DFT results

DFT-PBEsol gives a single Co atom adsorbed on a pseudomorphic Rh bilayer on Ru(0001) (remark: the added element's arrangement is assumed) a nearest Rh neighbor distance at the minimum-energy binding site of 2.31 angstrom, a height h at the preferred adsorption site, above the top atom of the clean surface of 1.63 angstrom, a Bader charge in the most favourable adsorption site of 0.32 e, an absolute Hirshfeld spin moment of the adatom at its most stable site of 2.13 Bohr magnetons and a hcp-hollow energy minus fcc-hollow energy of -0.154 eV.